The reaction Si-N + HBr → Si-Br + H-N of one molecule with one Si-N bond in Si₂N₂O glass (for one 1.87 Å bond chosen to give a low-energy product, with 1 O plus 3 N around the Si under attack and 3 Si around the leaving N, at 89° and 153° to the bond) was studied in r2SCAN+rVV10 (remark: this method missed its lab check on reaction energies; a learned potential made the glass), where its free energy of reaction (each gas at 1 bar, 25 °C) equals -0.28 eV, its free energy of reaction (each gas at 1 bar, 400 °C) equals 0.33 eV and its free energy of reaction (each gas at 1 bar, 900 °C) equals 1.14 eV.
The reaction Si-O + H2S → Si-SH + H-O of one molecule with one Si-O bond in Si₂₇C₁₈O₄₅H₅₄ model of organosilicate glass (SiCOH) with a methyl-to-silicon ratio of 2:3 (attack at the Si of one SiO4 unit, 1.62 Å bond taken as typical, leaving O shared by 2 Si with a bridging angle of 139°) was studied in r2SCAN+rVV10 (remark: this method missed its lab check on reaction energies; the glass is a bond-switching model), where its free energy of reaction (each gas at 1 bar, 25 °C) equals 1.26 eV, its free energy of reaction (each gas at 1 bar, 400 °C) equals 1.84 eV and its free energy of reaction (each gas at 1 bar, 900 °C) equals 2.57 eV.
Within r2SCAN+rVV10, the reaction Y-O + H2O → Y-OH + H-O of one molecule with one Y-O bond in amorphous Y2O3 (at one 2.49 Å bond picked as typical, with the attacked Y bonded to 5 O, and the leaving O to 4 Y at angles of 102°, 114° and 115° to the bond) (remark: this method missed its lab check on reaction energies; a learned potential made the glass; other bonds change too; the search is unsure in glasses with a metal; the molecule falls apart with no barrier; the attacked bond doesn't fully break) is found to have a free energy of reaction (each gas at 1 bar, 25 °C) of 1.09 eV, a free energy of reaction (each gas at 1 bar, 400 °C) of 1.74 eV and a free energy of reaction (each gas at 1 bar, 900 °C) of 2.57 eV.
Within r2SCAN+rVV10, the reaction Si-C + H2O → Si-OH + H-C of one molecule with one Si-C bond in amorphous SiCN:H dielectric whose H atomic fraction is 21% (represented by Si₄₆N₃₂C₂₆H₂₈) (at one 1.92 Å bond picked for a low transition state, with the attacked Si bonded to 1 H, 1 N and 2 C, and the leaving C to 1 H and 3 Si at angles of 97°, 112° and 133° to the bond) (remark: this method missed its lab check on reaction energies; the glass is a bond-switching model; this glass's gap and easiest reactions may be those of defects) is found to have a free energy of reaction (each gas at 1 bar, 25 °C) of -0.68 eV, a free energy of reaction (each gas at 1 bar, 400 °C) of -0.05 eV and a free energy of reaction (each gas at 1 bar, 900 °C) of 0.78 eV.
The reaction Si-CH3 + H2 → Si-H + CH4 of one molecule with one Si-CH3 bond in low-k organosilicate glass (SiCOH) with a 1:1 CH3:Si ratio (Si₂₂C₂₂O₃₃H₆₆ supercell) (one bond chosen as representative, 1.84 Å long, coordination 3 O + 1 C at the attacked Si and 3 H + 1 Si at the leaving C, angles to the bond at that C 111°, 111°, 111°) was studied in r2SCAN+rVV10 (remark: this method missed its lab check on reaction energies; the glass is a bond-switching model), where its free energy of reaction (each gas at 1 bar, with the by-product removed to the gas, 25 °C) equals 0.05 eV, its free energy of reaction (each gas at 1 bar, with the by-product removed to the gas, 400 °C) equals 0.01 eV and its free energy of reaction (each gas at 1 bar, with the by-product removed to the gas, 900 °C) equals 0.02 eV.
Within r2SCAN+rVV10, the reaction Zn-O + H2O → Zn-OH + H-O of one molecule with one Zn-O bond in InGaZnO₄ glass (one Zn–O bond (2.05 Å, chosen for a low saddle-point energy), Zn under attack 4-fold coordinated by O, leaving O shared by 2 Ga and 2 Zn at 99°, 113° and 126° to the bond) (remark: this method missed its lab check on reaction energies; a learned potential made the glass; other bonds change too; the search is unsure in glasses with a metal) is found to have a free energy of reaction (each gas at 1 bar, 25 °C) of 0.11 eV, a free energy of reaction (each gas at 1 bar, 400 °C) of 0.75 eV and a free energy of reaction (each gas at 1 bar, 900 °C) of 1.57 eV.
The reaction Si-C + NH3 → Si-NH2 + H-C of one molecule with one Si-C bond in amorphous SiCN:H dielectric whose H atomic fraction is 39% (represented by Si₃₆N₂₂C₂₈H₅₄) (one bond chosen as representative, 1.9 Å long, coordination 1 N + 3 C at the attacked Si and 1 H + 3 Si at the leaving C, angles to the bond at that C 104°, 110°, 121°) was studied in r2SCAN+rVV10 (remark: this method missed its lab check on reaction energies; the glass is a bond-switching model), where its free energy of reaction (each gas at 1 bar, 25 °C) equals 2.24 eV, its free energy of reaction (each gas at 1 bar, 400 °C) equals 2.85 eV and its free energy of reaction (each gas at 1 bar, 900 °C) equals 3.60 eV.
Within r2SCAN+rVV10, the reaction Al-O + HCl → Al-Cl + H-O of one molecule with one Al-O bond in amorphous Al2O3 (at one 1.79 Å bond picked as typical, with the attacked Al bonded to 4 O, and the leaving O to 3 Al at angles of 125° and 134° to the bond) (remark: this method missed its lab check on reaction energies; a learned potential made the glass; other bonds change too; the search is unsure in glasses with a metal; the molecule falls apart with no barrier) is found to have a free energy of reaction (each gas at 1 bar, 25 °C) of 2.78 eV, a free energy of reaction (each gas at 1 bar, 400 °C) of 3.40 eV and a free energy of reaction (each gas at 1 bar, 900 °C) of 4.22 eV.
Within r2SCAN+rVV10, the reaction Si-CH3 + HCl → Si-Cl + CH4 of one molecule with one Si-CH3 bond in hydrogenated amorphous silicon-carbon alloy (a-SiC:H) with 42 at.% H (model composition Si₄₀C₄₄H₆₀) (at one 1.89 Å bond picked as typical, with the attacked Si bonded to 3 C and 1 Si, and the leaving C to 3 H and 1 Si at angles of 107°, 107° and 119° to the bond) (remark: this method missed its lab check on reaction energies; the glass is a bond-switching model) is found to have a free energy of reaction (each gas at 1 bar, with the by-product removed to the gas, 25 °C) of -1.22 eV, a free energy of reaction (each gas at 1 bar, with the by-product removed to the gas, 400 °C) of -1.20 eV and a free energy of reaction (each gas at 1 bar, with the by-product removed to the gas, 900 °C) of -1.15 eV.
Within r2SCAN+rVV10, the reaction Si-F + NH3 → Si-NH2 + HF of one molecule with one Si-F bond in fluorinated silicate glass (SiOF) containing 7 at.% F (Si₃₆F₈O₆₈ cell) (at one 1.58 Å bond picked for a low transition state, with the attacked Si bonded to F at 1.58, O at 1.60, O at 1.61 and O at 1.62 Å, and the leaving F to Si at 1.58 Å, the 2nd of 2 such) (remark: this method missed its lab check on reaction energies; the glass is a bond-switching model) is found to have a free energy of reaction (each gas at 1 bar, with the by-product removed to the gas, 25 °C) of 0.72 eV, a free energy of reaction (each gas at 1 bar, with the by-product removed to the gas, 400 °C) of 0.72 eV and a free energy of reaction (each gas at 1 bar, with the by-product removed to the gas, 900 °C) of 0.69 eV.
The reaction Si-N + HF → Si-F + H-N of one molecule with one Si-N bond in Si₄O₅N₂ glass (one site chosen for a low-lying TS, d(Si–N) = 1.62 Å, ∠Si–N–Si = 142°, 4 N on the attacked Si, 2 Si on the leaving N) was studied in r2SCAN+rVV10 (remark: this method missed its lab check on reaction energies; a learned potential made the glass; the attacked bond doesn't fully break), where its free energy of reaction (each gas at 1 bar, 25 °C) equals -1.11 eV, its free energy of reaction (each gas at 1 bar, 400 °C) equals -0.52 eV and its free energy of reaction (each gas at 1 bar, 900 °C) equals 0.25 eV.
The reaction Si-C + H2O → Si-OH + H-C of one molecule with one Si-C bond in non-crystalline SiBCN with 8 atom % H (represented by Si₂₈B₂₄N₅₄C₈H₁₀) (attack on Si bonded to 3 N and 1 C, cleaving one 1.93 Å bond to C that carries 2 B and 2 Si, at 95°, 112° and 129° to that bond, site chosen for low TS energy) was studied in r2SCAN+rVV10 (remark: this method missed its lab check on reaction energies; the glass is a bond-switching model; this glass's gap and easiest reactions may be those of defects), where its free energy of reaction (each gas at 1 bar, 25 °C) equals -0.75 eV, its free energy of reaction (each gas at 1 bar, 400 °C) equals -0.09 eV and its free energy of reaction (each gas at 1 bar, 900 °C) equals 0.75 eV.
The reaction Si-N + HCl → Si-Cl + H-N of one molecule with one Si-N bond in amorphous Si3N4 (at one 1.74 Å bond picked for a low transition state, with the attacked Si bonded to 4 N, and the leaving N to 3 Si at angles of 91° and 124° to the bond) was studied in r2SCAN+rVV10 (remark: this method missed its lab check on reaction energies; a learned potential made the glass; the molecule falls apart with no barrier; the attacked bond doesn't fully break), where its free energy of reaction (each gas at 1 bar, 25 °C) equals 2.24 eV, its free energy of reaction (each gas at 1 bar, 400 °C) equals 2.88 eV and its free energy of reaction (each gas at 1 bar, 900 °C) equals 3.71 eV.
The reaction Si-O + HF → Si-F + H-O of one molecule with one Si-O bond in a-SiO₂ (1 OH per 6 Si, Si₃₆O₇₅H₆ supercell) (one site chosen for a low-lying TS, d(Si–O) = 1.61 Å, ∠Si–O–Si = 130°, 4 O on the attacked Si, 2 Si on the leaving O) was studied in r2SCAN+rVV10 (remark: this method missed its lab check on reaction energies; the glass is a bond-switching model; the attacked bond doesn't fully break), where its free energy of reaction (each gas at 1 bar, 25 °C) equals 0.69 eV, its free energy of reaction (each gas at 1 bar, 400 °C) equals 1.26 eV and its free energy of reaction (each gas at 1 bar, 900 °C) equals 2.00 eV.
The reaction Si-H + NH3 → Si-NH2 + H2 of one molecule with one Si-H bond in a-SiN:H with 20 at.% H (Si₄₄N₆₂H₂₆ model) (one bond (r = 1.48 Å) selected for low ETS, attacked Si with r(Si–H) = 1.48 Å and r(Si–N) = 1.78/1.81/1.82 Å, leaving H CN = 1 (Si)) was studied in r2SCAN+rVV10 (remark: this method missed its lab check on reaction energies; the glass is a bond-switching model), where its free energy of reaction (each gas at 1 bar, with the by-product removed to the gas, 25 °C) equals -0.94 eV, its free energy of reaction (each gas at 1 bar, with the by-product removed to the gas, 400 °C) equals -0.83 eV and its free energy of reaction (each gas at 1 bar, with the by-product removed to the gas, 900 °C) equals -0.75 eV.
Within r2SCAN+rVV10, the reaction C=C + H2O → C(OH)-CH of one molecule with one C=C bond in hydrogenated amorphous carbon (a-C:H) with 36% H (modelled as C96H54) (at one 1.34 Å bond picked for a low transition state, with the attacked C bonded to 3 C, and the double bond's other C to 1 H and 2 C at angles of 116° and 128° to the bond) (remark: this method missed its lab check on reaction energies; the glass is a bond-switching model) is found to have a free energy of reaction (each gas at 1 bar, 25 °C) of 0.03 eV, a free energy of reaction (each gas at 1 bar, 400 °C) of 0.68 eV and a free energy of reaction (each gas at 1 bar, 900 °C) of 1.53 eV.
Within r2SCAN+rVV10, the reaction Si-O + H2O → Si-OH + H-O of one molecule with one Si-O bond in La₂Si₂O₇ glass (reaction at Si in 4-fold O coordination, cleaving a representative 1.59 Å bond to O that is linked to 1 Si and 2 La at 95° and 119° to the cleaved bond) (remark: this method missed its lab check on reaction energies; a learned potential made the glass; other bonds change too; the search is unsure in glasses with a metal; the attacked bond doesn't fully break) is found to have a free energy of reaction (each gas at 1 bar, 25 °C) of 1.18 eV, a free energy of reaction (each gas at 1 bar, 400 °C) of 1.83 eV and a free energy of reaction (each gas at 1 bar, 900 °C) of 2.67 eV.
The reaction P=O + H2O → P(OH)-OH of one molecule with one P=O bond in PSG with a cation fraction P/(P + Si) of 1/9 (model Si₃₂P₄O₇₄) (at one 1.46 Å bond picked as typical, with the attacked P bonded to 4 O, and the double bond's O to 1 P) was studied in r2SCAN+rVV10 (remark: this method missed its lab check on reaction energies; the glass is a bond-switching model), where its free energy of reaction (each gas at 1 bar, 25 °C) equals 0.89 eV, its free energy of reaction (each gas at 1 bar, 400 °C) equals 1.52 eV and its free energy of reaction (each gas at 1 bar, 900 °C) equals 2.32 eV.
The reaction Al-O + NH3 → Al-NH2 + H-O of one molecule with one Al-O bond in amorphous Zr2Al2O7 (at one 1.83 Å bond picked for a low transition state, with the attacked Al bonded to 5 O, and the leaving O to 2 Al and 1 Zr at angles of 111° and 127° to the bond) was studied in r2SCAN+rVV10 (remark: this method missed its lab check on reaction energies; a learned potential made the glass; other bonds change too; the search is unsure in glasses with a metal; the attacked bond doesn't fully break), where its free energy of reaction (each gas at 1 bar, 25 °C) equals 1.05 eV, its free energy of reaction (each gas at 1 bar, 400 °C) equals 1.70 eV and its free energy of reaction (each gas at 1 bar, 900 °C) equals 2.53 eV.
Within r2SCAN+rVV10, the reaction Si-O + NH3 → Si-NH2 + H-O of one molecule with one Si-O bond in amorphous SiOCN with 11% H (modelled as Si40O40N18C10H14) (at one 1.62 Å bond picked as typical, with the attacked Si bonded to 3 O and 1 N, and the leaving O to 2 Si at an angle of 120° to the bond) (remark: this method missed its lab check on reaction energies; the glass is a bond-switching model; the attacked bond doesn't fully break) is found to have a free energy of reaction (each gas at 1 bar, 25 °C) of 2.10 eV, a free energy of reaction (each gas at 1 bar, 400 °C) of 2.73 eV and a free energy of reaction (each gas at 1 bar, 900 °C) of 3.52 eV.
The reaction Si-O + NH3 → Si-NH2 + H-O of one molecule with one Si-O bond in MgSiO₃ glass (at one 1.56 Å bond picked for a low transition state and for a low product, with the attacked Si bonded to 4 O, and the leaving O to 1 Si and 1 Mg at an angle of 135° to the bond) was studied in r2SCAN+rVV10 (remark: this method missed its lab check on reaction energies; a learned potential made the glass; other bonds change too; the search is unsure in glasses with a metal; the attacked bond doesn't fully break), where its free energy of reaction (each gas at 1 bar, 25 °C) equals 0.44 eV, its free energy of reaction (each gas at 1 bar, 400 °C) equals 1.09 eV and its free energy of reaction (each gas at 1 bar, 900 °C) equals 1.92 eV.
Within r2SCAN+rVV10, the reaction P-O + H2O → P-OH + H-O of one molecule with one P-O bond in borophosphosilicate glass with three B and two P to 14 Si (modelled as Si28B6P4O75) (at one 1.56 Å bond picked as typical, with the attacked P bonded to 4 O, and the leaving O to 1 P and 1 Si at an angle of 151° to the bond) (remark: this method missed its lab check on reaction energies; the glass is a bond-switching model) is found to have a free energy of reaction (each gas at 1 bar, 25 °C) of -0.02 eV, a free energy of reaction (each gas at 1 bar, 400 °C) of 0.59 eV and a free energy of reaction (each gas at 1 bar, 900 °C) of 1.37 eV.
Within r2SCAN+rVV10, the reaction Ta-O + NH3 → Ta-NH2 + H-O of one molecule with one Ta-O bond in Ta₂O₅ glass (one bond chosen as representative, 2.07 Å long, coordination 6 O at the attacked Ta and 3 Ta at the leaving O, angles to the bond at that O 106° and 106°) (remark: this method missed its lab check on reaction energies; a learned potential made the glass; other bonds change too; the search is unsure in glasses with a metal; the attacked bond doesn't fully break) is found to have a free energy of reaction (each gas at 1 bar, 25 °C) of 2.04 eV, a free energy of reaction (each gas at 1 bar, 400 °C) of 2.69 eV and a free energy of reaction (each gas at 1 bar, 900 °C) of 3.49 eV.
Within r2SCAN+rVV10, the reaction B-O + HF → B-F + H-O of one molecule with one B-O bond in BSG dielectric containing four boron atoms per 15 silicon atoms (represented by Si₃₀B₈O₇₂) (one reaction site chosen for a low transition state: 1.37 Å bond, attacked B 3-fold coordinated by O, leaving O linked to 1 B and 1 Si at 124° from the bond) (remark: this method missed its lab check on reaction energies; the glass is a bond-switching model) is found to have a free energy of reaction (each gas at 1 bar, 25 °C) of -0.29 eV, a free energy of reaction (each gas at 1 bar, 400 °C) of 0.25 eV and a free energy of reaction (each gas at 1 bar, 900 °C) of 0.93 eV.
Within r2SCAN+rVV10, the reaction Si-O + H2O → Si-OH + H-O of one molecule with one Si-O bond in low-k organosilicate glass (SiCOH) with a 1:3 CH3:Si ratio (Si₃₀C₁₀O₅₅H₃₀ supercell) (attack at the Si of one SiO4 unit, 1.6 Å bond taken as typical, leaving O shared by 2 Si with a bridging angle of 145°) (remark: this method missed its lab check on reaction energies; the glass is a bond-switching model) is found to have a free energy of reaction (each gas at 1 bar, 25 °C) of 0.81 eV, a free energy of reaction (each gas at 1 bar, 400 °C) of 1.43 eV and a free energy of reaction (each gas at 1 bar, 900 °C) of 2.22 eV.
Within r2SCAN+rVV10, the reaction Si-N + NH3 → Si-NH2 + H-N of one molecule with one Si-N bond in amorphous Hf2Si2O5N2 (at one 1.72 Å bond picked as typical, with the attacked Si bonded to 2 O and 2 N, and the leaving N to 3 Si at angles of 109° and 128° to the bond) (remark: this method missed its lab check on reaction energies; a learned potential made the glass; other bonds change too; the search is unsure in glasses with a metal; the attacked bond doesn't fully break) is found to have a free energy of reaction (each gas at 1 bar, 25 °C) of 2.01 eV, a free energy of reaction (each gas at 1 bar, 400 °C) of 2.68 eV and a free energy of reaction (each gas at 1 bar, 900 °C) of 3.53 eV.
The reaction Si-H + H2O → Si-OH + H2 of one molecule with one Si-H bond in H₁₂Si₁₀₈ model of a-Si:H with 10% H (at one 1.5 Å bond picked for a low transition state, with the attacked Si bonded to H at 1.50, Si at 2.30, Si at 2.32 and Si at 2.32 Å, and the leaving H to 1 Si) was studied in r2SCAN+rVV10 (remark: this method missed its lab check on reaction energies; a learned potential made the glass; some cells of the glass have a lower form), where its free energy of reaction (each gas at 1 bar, with the by-product removed to the gas, 25 °C) equals -0.81 eV, its free energy of reaction (each gas at 1 bar, with the by-product removed to the gas, 400 °C) equals -0.73 eV and its free energy of reaction (each gas at 1 bar, with the by-product removed to the gas, 900 °C) equals -0.67 eV.
The reaction Si-O + H2 → Si-H + H-O of one molecule with one Si-O bond in amorphous silicon oxycarbide with 9% C and no H (modelled as Si42C10O64) (at one 1.67 Å bond picked for a low transition state, with the attacked Si bonded to 4 O, and the leaving O to 2 Si at an angle of 158° to the bond) was studied in r2SCAN+rVV10 (remark: this method missed its lab check on reaction energies; the glass is a bond-switching model), where its free energy of reaction (each gas at 1 bar, 25 °C) equals 0.57 eV, its free energy of reaction (each gas at 1 bar, 400 °C) equals 1.03 eV and its free energy of reaction (each gas at 1 bar, 900 °C) equals 1.65 eV.
The reaction Si-Si + H2O → Si-OH + H-Si of one molecule with one Si-Si bond in amorphous SiO_x (x = 1.5) in a supercell of composition Si₄₄O₆₆ (at one 2.42 Å bond picked for a low transition state and for a low product, with the attacked Si bonded to 2 O and 2 Si, and the leaving Si to 2 O and 2 Si at angles of 102°, 111° and 117° to the bond) was studied in r2SCAN+rVV10 (remark: this method missed its lab check on reaction energies; the glass is a bond-switching model), where its free energy of reaction (each gas at 1 bar, 25 °C) equals -0.99 eV, its free energy of reaction (each gas at 1 bar, 400 °C) equals -0.35 eV and its free energy of reaction (each gas at 1 bar, 900 °C) equals 0.46 eV.